{"compound": "tetragonal Ba2MgAu3As4", "space_group": "P-4m2, No. 115", "method": "r2SCAN", "unscreened Drude plasma energy [eV]": 3.75, "lowest bare plasma energy over all polarisations [eV]": 0.97, "lowest bulk plasmon energy [eV]": 11.93, "solar absorptance at zero transmittance [%]": 55, "light transmittance τ_v of a 10 nm layer [%]": 36, "spectral width of the hyperbolic regime [eV]": 0.38}
{"compound": "Hf2Se3", "space_group": "C2/c", "method": "r2SCAN", "unscreened Drude plasma energy [eV]": 4.31, "lowest bare plasma energy over all polarisations [eV]": 2.64, "lowest bulk plasmon energy [eV]": 19.92, "−Re(ε)/Im(ε) at a wavelength of 633 nm": 0.30, "solar absorptance at zero transmittance [%]": 51, "light transmittance τ_v of a 10 nm layer [%]": 66}
{"compound": "cubic Rh7Te", "space_group": "Fm-3m, No. 225", "method": "r2SCAN", "unscreened Drude plasma energy [eV]": 5.91, "lowest bulk plasmon energy [eV]": 21.25, "−Re(ε)/Im(ε) at a wavelength of 633 nm": 0.59, "solar absorptance at zero transmittance [%]": 25, "light transmittance τ_v of a 10 nm layer [%]": 12, "average interband contribution to Im(ε) in the 800–2500 nm range": 75}
{"compound": "trigonal CaY2", "space_group": "P-3m1, No. 164", "method": "r2SCAN", "unscreened Drude plasma energy [eV]": 1.72, "lowest bare plasma energy over all polarisations [eV]": 0.64, "lowest bulk plasmon energy [eV]": 5.60, "−Re(ε)/Im(ε) at a wavelength of 633 nm": 0.33, "solar absorptance at zero transmittance [%]": 44, "light transmittance τ_v of a 10 nm layer [%]": 35}
{"compound": "trigonal Hf2ZrC3", "space_group": "P-3m1, No. 164", "method": "r2SCAN", "unscreened Drude plasma energy [eV]": 3.53, "lowest bulk plasmon energy [eV]": 16.35, "solar absorptance at zero transmittance [%]": 52, "light transmittance τ_v of a 10 nm layer [%]": 33, "spectral width of the hyperbolic regime [eV]": 0.00, "average interband contribution to Im(ε) in the 800–2500 nm range": 24}
{"compound": "orthorhombic Ca6In5Al", "space_group": "Cmmm, No. 65", "method": "r2SCAN", "unscreened Drude plasma energy [eV]": 6.04, "lowest bare plasma energy over all polarisations [eV]": 5.91, "lowest bulk plasmon energy [eV]": 10.73, "−Re(ε)/Im(ε) at a wavelength of 633 nm": 0.83, "solar absorptance at zero transmittance [%]": 33, "light transmittance τ_v of a 10 nm layer [%]": 37}
{"compound": "cubic MgCoNiSn", "space_group": "F-43m, No. 216", "method": "r2SCAN", "unscreened Drude plasma energy [eV]": 5.74, "lowest bulk plasmon energy [eV]": 15.73, "solar absorptance at zero transmittance [%]": 46, "light transmittance τ_v of a 10 nm layer [%]": 31, "average interband contribution to Im(ε) in the 800–2500 nm range": 9.0}
{"compound": "tetragonal SrMgZnGa2", "space_group": "I-4m2, No. 119", "method": "r2SCAN", "unscreened Drude plasma energy [eV]": 5.48, "lowest bare plasma energy over all polarisations [eV]": 4.97, "lowest bulk plasmon energy [eV]": 12.16, "solar absorptance at zero transmittance [%]": 42, "light transmittance τ_v of a 10 nm layer [%]": 20, "spectral width of the hyperbolic regime [eV]": 0.00}
{"compound": "Li3Pd2Sn", "space_group": "Fddd", "method": "r2SCAN", "unscreened Drude plasma energy [eV]": 4.84, "lowest bare plasma energy over all polarisations [eV]": 3.98, "lowest bulk plasmon energy [eV]": 9.52, "−Re(ε)/Im(ε) at a wavelength of 633 nm": 0.55, "solar absorptance at zero transmittance [%]": 39, "light transmittance τ_v of a 10 nm layer [%]": 40}
{"compound": "orthorhombic Lu4Ni13C4", "space_group": "Cmmm, No. 65", "method": "r2SCAN", "unscreened Drude plasma energy [eV]": 2.19, "lowest bare plasma energy over all polarisations [eV]": 1.96, "lowest bulk plasmon energy [eV]": 13.72, "−Re(ε)/Im(ε) at a wavelength of 633 nm": 0.04, "solar absorptance at zero transmittance [%]": 43, "light transmittance τ_v of a 10 nm layer [%]": 27}
{"compound": "Mg2PtZn", "space_group": "I-4m2", "method": "r2SCAN", "unscreened Drude plasma energy [eV]": 6.36, "lowest bare plasma energy over all polarisations [eV]": 5.32, "lowest bulk plasmon energy [eV]": 14.37, "−Re(ε)/Im(ε) at a wavelength of 633 nm": 0.27, "solar absorptance at zero transmittance [%]": 35, "light transmittance τ_v of a 10 nm layer [%]": 21}
{"compound": "rhombohedral Sc2NiZn16", "space_group": "R3m, No. 160", "method": "r2SCAN", "unscreened Drude plasma energy [eV]": 3.51, "lowest bare plasma energy over all polarisations [eV]": 3.32, "lowest bulk plasmon energy [eV]": 13.00, "−Re(ε)/Im(ε) at a wavelength of 633 nm": 0.03, "solar absorptance at zero transmittance [%]": 36, "light transmittance τ_v of a 10 nm layer [%]": 21}
{"compound": "tetragonal Pd2Zn", "space_group": "I4/mmm, No. 139", "method": "r2SCAN", "unscreened Drude plasma energy [eV]": 6.79, "−Re(ε)/Im(ε) at a wavelength of 633 nm": 0.54, "solar absorptance at zero transmittance [%]": 34, "light transmittance τ_v of a 10 nm layer [%]": 30, "spectral width of the hyperbolic regime [eV]": 0.00, "average interband contribution to Im(ε) in the 800–2500 nm range": 17}
{"compound": "orthorhombic Y2Pt3Si2", "space_group": "Pbam, No. 55", "method": "r2SCAN", "unscreened Drude plasma energy [eV]": 2.40, "lowest bare plasma energy over all polarisations [eV]": 1.92, "lowest bulk plasmon energy [eV]": 15.64, "solar absorptance at zero transmittance [%]": 52, "light transmittance τ_v of a 10 nm layer [%]": 22, "spectral width of the hyperbolic regime [eV]": 0.02}
{"compound": "tetragonal HfTiPd2Cu2In2", "space_group": "P-4m2, No. 115", "method": "r2SCAN", "unscreened Drude plasma energy [eV]": 3.60, "lowest bare plasma energy over all polarisations [eV]": 3.50, "lowest bulk plasmon energy [eV]": 13.27, "solar absorptance at zero transmittance [%]": 49, "light transmittance τ_v of a 10 nm layer [%]": 32, "spectral width of the hyperbolic regime [eV]": 0.00}
{"compound": "tetragonal MgTiCu4Al2", "space_group": "P4/mmm, No. 123", "method": "r2SCAN", "unscreened Drude plasma energy [eV]": 4.64, "lowest bare plasma energy over all polarisations [eV]": 4.24, "lowest bulk plasmon energy [eV]": 15.25, "solar absorptance at zero transmittance [%]": 44, "light transmittance τ_v of a 10 nm layer [%]": 26, "spectral width of the hyperbolic regime [eV]": 0.00}
{"compound": "rock-salt ZrC", "space_group": "Fm-3m", "method": "r2SCAN", "unscreened Drude plasma energy [eV]": 3.25, "lowest bulk plasmon energy [eV]": 15.93, "solar absorptance at zero transmittance [%]": 52, "light transmittance τ_v of a 10 nm layer [%]": 32, "average interband contribution to Im(ε) in the 800–2500 nm range": 25}
{"compound": "tetragonal ScCuAg", "space_group": "P4/mmm, No. 123", "method": "r2SCAN", "unscreened Drude plasma energy [eV]": 4.32, "lowest bare plasma energy over all polarisations [eV]": 3.55, "lowest bulk plasmon energy [eV]": 11.06, "solar absorptance at zero transmittance [%]": 49, "light transmittance τ_v of a 10 nm layer [%]": 25, "spectral width of the hyperbolic regime [eV]": 0.00}
{"compound": "BiMgTeO6", "space_group": "P-31c", "method": "r2SCAN", "unscreened Drude plasma energy [eV]": 2.62, "lowest bare plasma energy over all polarisations [eV]": 2.39, "lowest bulk plasmon energy [eV]": 18.12, "interband transition threshold [eV]": 1.07, "solar absorptance at zero transmittance [%]": 77, "light transmittance τ_v of a 10 nm layer [%]": 74}
{"compound": "Sc2Mg3Ag2", "space_group": "C2/m", "method": "r2SCAN", "unscreened Drude plasma energy [eV]": 4.33, "lowest bare plasma energy over all polarisations [eV]": 4.01, "lowest bulk plasmon energy [eV]": 10.90, "−Re(ε)/Im(ε) at a wavelength of 633 nm": 0.54, "solar absorptance at zero transmittance [%]": 36, "light transmittance τ_v of a 10 nm layer [%]": 36}
{"compound": "tetragonal TiNb2Mo", "space_group": "P4/mmm, No. 123", "method": "r2SCAN", "unscreened Drude plasma energy [eV]": 5.34, "lowest bare plasma energy over all polarisations [eV]": 4.28, "lowest bulk plasmon energy [eV]": 10.48, "−Re(ε)/Im(ε) at a wavelength of 633 nm": 0.08, "solar absorptance at zero transmittance [%]": 34, "light transmittance τ_v of a 10 nm layer [%]": 18}
{"compound": "cubic ScIrPdGa", "space_group": "F-43m, No. 216", "method": "r2SCAN", "unscreened Drude plasma energy [eV]": 5.54, "lowest bulk plasmon energy [eV]": 13.95, "−Re(ε)/Im(ε) at a wavelength of 633 nm": 0.01, "solar absorptance at zero transmittance [%]": 42, "light transmittance τ_v of a 10 nm layer [%]": 38, "average interband contribution to Im(ε) in the 800–2500 nm range": 29}
{"compound": "Sr2Cu6Zn3", "space_group": "R-3c", "method": "r2SCAN", "unscreened Drude plasma energy [eV]": 4.77, "lowest bare plasma energy over all polarisations [eV]": 4.68, "lowest bulk plasmon energy [eV]": 11.01, "−Re(ε)/Im(ε) at a wavelength of 633 nm": 0.74, "solar absorptance at zero transmittance [%]": 30, "light transmittance τ_v of a 10 nm layer [%]": 30}
{"compound": "cubic YPd2In", "space_group": "Fm-3m, No. 225", "method": "r2SCAN", "unscreened Drude plasma energy [eV]": 5.91, "lowest bulk plasmon energy [eV]": 12.04, "−Re(ε)/Im(ε) at a wavelength of 633 nm": 1.5, "solar absorptance at zero transmittance [%]": 33, "light transmittance τ_v of a 10 nm layer [%]": 62, "average interband contribution to Im(ε) in the 800–2500 nm range": 32}
{"compound": "hexagonal La3Pd2In3", "space_group": "P-62m, No. 189", "method": "r2SCAN", "unscreened Drude plasma energy [eV]": 3.25, "lowest bare plasma energy over all polarisations [eV]": 2.67, "lowest bulk plasmon energy [eV]": 11.82, "−Re(ε)/Im(ε) at a wavelength of 633 nm": 0.28, "solar absorptance at zero transmittance [%]": 41, "light transmittance τ_v of a 10 nm layer [%]": 31}
{"compound": "monoclinic AgBiAuSe3", "space_group": "P21/m, No. 11", "method": "r2SCAN+rVV10", "unscreened Drude plasma energy [eV]": 3.14, "lowest bare plasma energy over all polarisations [eV]": 2.29, "lowest bulk plasmon energy [eV]": 15.36, "solar absorptance at zero transmittance [%]": 57, "light transmittance τ_v of a 10 nm layer [%]": 30, "spectral width of the hyperbolic regime [eV]": 0.00}
{"compound": "Mg4In3Bi4", "space_group": "Immm", "method": "r2SCAN+rVV10", "unscreened Drude plasma energy [eV]": 3.44, "lowest bare plasma energy over all polarisations [eV]": 2.82, "lowest bulk plasmon energy [eV]": 12.18, "solar absorptance at zero transmittance [%]": 39, "light transmittance τ_v of a 10 nm layer [%]": 15, "spectral width of the hyperbolic regime [eV]": 0.00}
{"compound": "Mg5Pt4Ga", "space_group": "P4/mmm", "method": "r2SCAN", "unscreened Drude plasma energy [eV]": 6.56, "lowest bare plasma energy over all polarisations [eV]": 6.18, "lowest bulk plasmon energy [eV]": 15.06, "−Re(ε)/Im(ε) at a wavelength of 633 nm": 1.3, "solar absorptance at zero transmittance [%]": 22, "light transmittance τ_v of a 10 nm layer [%]": 27}
{"compound": "rhombohedral La2Pt15Ag2", "space_group": "R-3m, No. 166", "method": "r2SCAN", "unscreened Drude plasma energy [eV]": 3.70, "lowest bare plasma energy over all polarisations [eV]": 3.43, "−Re(ε)/Im(ε) at a wavelength of 633 nm": 0.34, "solar absorptance at zero transmittance [%]": 34, "light transmittance τ_v of a 10 nm layer [%]": 22, "spectral width of the hyperbolic regime [eV]": 0.00}
{"compound": "ScMg3Ag", "space_group": "C2/m", "method": "r2SCAN", "unscreened Drude plasma energy [eV]": 3.64, "lowest bare plasma energy over all polarisations [eV]": 3.32, "lowest bulk plasmon energy [eV]": 10.94, "−Re(ε)/Im(ε) at a wavelength of 633 nm": 0.43, "solar absorptance at zero transmittance [%]": 33, "light transmittance τ_v of a 10 nm layer [%]": 26}
{"compound": "rhombohedral Y8C3OS3", "space_group": "R-3m, No. 166", "method": "r2SCAN", "unscreened Drude plasma energy [eV]": 2.87, "lowest bare plasma energy over all polarisations [eV]": 2.57, "lowest bulk plasmon energy [eV]": 13.53, "solar absorptance at zero transmittance [%]": 65, "light transmittance τ_v of a 10 nm layer [%]": 50, "spectral width of the hyperbolic regime [eV]": 0.00}
{"compound": "orthorhombic La2Pd6GaSi", "space_group": "Pmmn, No. 59", "method": "r2SCAN", "unscreened Drude plasma energy [eV]": 3.16, "lowest bare plasma energy over all polarisations [eV]": 2.85, "lowest bulk plasmon energy [eV]": 10.27, "−Re(ε)/Im(ε) at a wavelength of 633 nm": 0.25, "solar absorptance at zero transmittance [%]": 42, "light transmittance τ_v of a 10 nm layer [%]": 30}